First-principles data

* Y3InN (Pm-3m), on the lattice of Sc3InN: HSE06 theoretical energy gap 0.00 eV